DFT results

The (101) surface of LaCuSbO in P4/nmm was studied in r2SCAN+rVV10, where its surface formation energy equals 0.88 J/m².
The (11-2) facet of Zr3Ti5Re in P1 was studied in r2SCAN, where its surface formation energy equals 2.01 J/m².
Within r2SCAN, the (210) surface of TlBi in Pm-3m (remark: perhaps lowered by a distortion) is found to have a surface formation energy of 0.13 J/m².
The (111) facet of NbMo in Pm-3m was studied in r2SCAN, where its surface formation energy equals 3.04 J/m².
Within r2SCAN, the (001) facet of NaGdMnTiO6 in Pc is found to have a surface formation energy of 1.35 J/m².
Within r2SCAN, the (150) surface of Ba3Sc2IrO9 in Immm is found to have a surface formation energy of 1.18 J/m².
Within r2SCAN+rVV10, the (01-12) surface of Ag6Sn3Ge4Si3P12 in R3 (remark: may be polar) is found to have a surface formation energy of 1.02 J/m².
Within r2SCAN, the (001) surface of ScZrN2 in P4/nmm is found to have a surface formation energy of 1.46 J/m².
Within r2SCAN+U, the (01-12) facet of Ni2Cr2Ge2O9 in P-3c1 is found to have a surface formation energy of 1.41 J/m².
The (11-20) surface of CaGa3N3 in R3m was studied in r2SCAN, where its surface formation energy equals 1.49 J/m².
Within PBEsol, the (210) facet of LiZnGe in F-43m is found to have a surface formation energy of 0.46 J/m².
The (12-31) facet of Hf3Se4 in P63/m was studied in r2SCAN, where its surface formation energy equals 0.79 J/m².
Within r2SCAN, the (11-20) facet of Pb3Bi4O9 in R3 is found to have a surface formation energy of 0.22 J/m².
The (112) surface of La2FeRhO6 in P21/c was studied in r2SCAN, where its surface formation energy equals 1.32 J/m².
Within r2SCAN, the (131) facet of Hf6CN5 in C2/m is found to have a surface formation energy of 1.75 J/m².
The (201) facet of GeTe3 in P4/mmm was studied in r2SCAN+rVV10 (remark: perhaps lowered by a distortion), where its surface formation energy equals 0.26 J/m².
Within r2SCAN+rVV10, the (110) facet of Ag3Sn2Ge3P6 in I-43m (remark: may be polar) is found to have a surface formation energy of 1.00 J/m².
The (01-15) surface of Mg3VS4 in R-3m was studied in r2SCAN+rVV10, where its surface formation energy equals 0.94 J/m².
Within r2SCAN, the (211) facet of Sr2C3 in I-43d is found to have a surface formation energy of 0.62 J/m².
The (0001) surface of Mg3AlB6O in R3m was studied in r2SCAN, where its surface formation energy equals 1.98 J/m².
Within r2SCAN+rVV10, the (101) surface of NaLiCa4Sb2O2 in P4/mmm is found to have a surface formation energy of 1.08 J/m².
The (10-17) facet of Ca3La4Si4S5 in R-3m was studied in r2SCAN, where its surface formation energy equals 0.89 J/m².
Within r2SCAN, the (110) facet of TiRuRhAl in F-43m is found to have a surface formation energy of 2.67 J/m².
The (02-1) facet of metaboric acid in P1 was studied in r2SCAN, where its surface formation energy equals 0.33 J/m².